First-principles data

MgAl2 (P-3m1) was studied in DFT (PBEsol), where its density of states within about 0.2 eV of the Fermi level equals 0.361 states/eV per atom and its mean Fermi velocity equals 11.60 10⁵ m/s.

Ni$_2$O$_4$PdPt (C2/m, no. 12) was studied in DFT-LDA, where its lattice constant a equals 11.91 Å, its lattice constant b equals 2.813 Å, its lattice constant c equals 4.902 Å, its density equals 9.855 g/cm³, its mean distance to the nearest neighbour equals 1.917 Å and its β of the conventional cell equals 97.89 °.

Within WC, AuAsO2 (P4mm) (remark: doubtful: the average over energy may be far from the value at the Fermi level itself, and can even change the other way) is found to have a density of states within about 0.2 eV of the Fermi level of 0.244 states/eV per atom.

Ba$_2$NbO$_6$Zr (P4/mmm, no. 123) ((100) biaxial strain, ε = -0.8%) was studied in DFT (PBEsol), where its density of states within about 0.2 eV of the Fermi level equals 0.209 states/eV per atom, its energy relative to the unstrained cell equals 2.365 meV/atom and its mean in-plane stress, positive in tension equals -3.109 GPa.

CoO$_5$SrY$_2$ (Immm, no. 71) ((110)-layered antiferromagnetic order) was studied in DFT (PBEsol), where its largest spin moment on one atom equals 2.115 μB and its energy relative to the ferromagnetic start equals 214.4 meV per Co atom.

Within r2SCAN meta-GGA, Ba$_3$O$_9$Ti$_2$Zr (Pmm2, no. 25) (under 8 GPa pressure) is found to have an electron effective mass of 1.17 m_e.

Within r2SCAN meta-GGA, N$_3$NbTa$_5$ (Cm, no. 8) is found to have a volume of 13 Å³/atom.

Within PBEsol+D3(BJ), ordered Al$_{0.5}$Ga$_{0.5}$P (P-3m1, no. 164) is found to have a density of states within about 0.2 eV of the Fermi level of 0.304 states/eV per atom.